Simulation summary

formula & space group & method & Debye temperature from elastic constants [K] \\
\hline
orthorhombic NbGe2 (niobium digermanide) & Cmcm, No. 63 & PET-OMAD-S (machine-learned potential) & 328.8 \\